Simulation summary

| Formula | Space group | Case | Method | Theoretical band gap [eV] |
|---|---|---|---|---|
| (100)-oriented La3Ni2Ge2 surface | Immm, #71 | 4.3 Å film | DFT (PBEsol) | 0.00 |
| (10-10)-oriented Sc3PtZn3Si2 surface | P-62m, #189 | 5.6 Å film | hybrid DFT (HSE06) | 0.00 |
| In5GaN3PAs2 | Cm | - | MS-B86bl | 0.00 |
| (110)-oriented La2RuPd surface | Fm-3m, #225 | 7.5 Å film | hybrid DFT (HSE06) | 0.00 |
| (100)-oriented MgGaAs surface | C2, #5 | 11.1 Å film | HSE12s | 0.43 |
| (10-11)-oriented Al4HfZr2C6 surface | R-3m, #166 | 8.6 Å film | hybrid DFT (HSE06) | 0.00 |
| BaZnP | - | (010)-oriented film, about 12 Å thick (on the ordered crystal's own axes) | HSEsol | 0.62 |
| (100)-oriented Zr5In surface | Cmmm, #65 | 4.4 Å film | HSE12s | 0.00 |
| (010)-oriented potassium nitrite surface | P2_1/c, #14 | 4.8 Å film | HSEsol | 4.70 |
| RhSb | - | (001) film, about 10 Å thick, with Bi for the outermost Sb | hybrid DFT (HSE06) | 0.00 |
| Li2PdBr6 | P-31m, #162 | - | HSE06+D3 | 2.18 |
| Sc6Zr2Ag | - | (10-10)-oriented film, about 15 Å thick (on the ordered crystal's own axes), with Lu for the outermost Sc | DFT (PBEsol) | 0.00 |
| ErCuPb | P6_3mc, #186 | - | hybrid DFT (HSE06) | 0.00 |
| Ga2PSb | Cm | (010) surface, 8.2 Å film | hybrid DFT (HSE06) | 1.49 |
| (10-11)-oriented Nb2W5 surface | R-3m, #166 | 7.6 Å film | DFT (r2SCAN) | 0.00 |
| RaCrS2 | - | (001)-oriented film, about 9 Å thick (on the ordered crystal's own axes), with O for the outermost S | DFT (r2SCAN) | 0.00 |
| TlCoCl3 | P63/mmc | - | DFT (PBEsol) | 0.00 |
| Ir3CoSi2 | Pmc2_1, #26 | - | HSEsol | 0.00 |
| Ba2Sr2Se3Te | Pmmm | - | hybrid DFT (HSE06) | 2.64 |
| (110)-oriented V3SiC surface | Cmcm, #63 | 11.5 Å film | hybrid DFT (HSE06) | 0.00 |
| Be6NiZn | R-3m | (11-20) surface, 3.7 Å film | hybrid DFT (HSE06) | 0.00 |
| (010)-oriented BeCdHgTe3 surface | Cm, #8 | 6.5 Å film | hybrid DFT (HSE06) | 2.17 |
| ordered NbSe0.25S1.75 | P3m1, #156 | - | HSE06+D3(BJ) | 0.00 |
| AuCoF6 | P-1 | - | HSE12 | 3.75 |